Simulation summary

We ran r²SCAN+rVV10 on C13H14Cl2CoN2 (Imm2) and found that its average electron effective mass is 27.00 mₑ.
When FrCuNpTe$_3$ (Cmcm, No. 63) is calculated with r²SCAN+rVV10, the average electron effective mass is 4.10 mₑ.